Simulation summary

With DFT (PBEsol), we obtain for Os/Ru(101̄0) (single adatom) (remark: functionals disagree on its spin) a minimum adatom–Ru distance at the TS of the lowest-barrier hop of 2.32 angstrom, a perpendicular height at the transition state for the most favourable hop, referenced to the clean surface's highest atom of 1.43 angstrom, a Bader charge at the saddle point of the lowest-barrier hop of -0.17 e and an absolute Hirshfeld spin moment of the adatom at the saddle point of the easiest hop of 0.00 Bohr magnetons.

Calculations on a single H adatom on bare RuAl(110) with rev-vdW-DF2 yield a minimum adatom–Ru distance at the TS of the lowest-barrier hop of 1.67 angstrom, a perpendicular height at the transition state for the most favourable hop, referenced to the clean surface's highest atom of 1.32 angstrom, a Bader charge at the saddle point of the lowest-barrier hop of -0.34 e and an absolute Hirshfeld spin moment of the adatom at the saddle point of the easiest hop of 0.00 Bohr magnetons.

With r2SCAN+rVV10, we obtain for W/Ru(2 ML)/Ir(111) (single adatom, pseudomorphic film) (remark: the program warned about an electronic state; the added element's arrangement is assumed) a d(ad–Ru), shortest, most stable site of 2.34 angstrom, a h_ad at the global-minimum site (zero at the clean surface's outermost atom) of 1.67 angstrom, a Bader charge at the lowest-energy site of 0.48 e, an abs(μ_spin) on the adatom (Hirshfeld, lowest site) of 0.00 Bohr magnetons and a relative energy of the hcp site with respect to the fcc site of -0.523 eV.

With rev-vdW-DF2, we obtain for a F monomer on bare RuO₂(110) a minimum adatom–Ru distance at the TS of the lowest-barrier hop of 2.23 angstrom, a perpendicular height at the transition state for the most favourable hop, referenced to the clean surface's highest atom of 0.52 angstrom, a Bader charge at the saddle point of the lowest-barrier hop of -0.63 e and an absolute Hirshfeld spin moment of the adatom at the saddle point of the easiest hop of 0.00 Bohr magnetons.